chain-C6 adsorbed on Ir(111), chain-C6: a chain of bare carbon atoms by rev-vdW-DF2 → minimum bond length from adsorbed-species carbon to surface iridium 2.02 Å, r_max(C–C), adsorbate-internal bonds 1.37 Å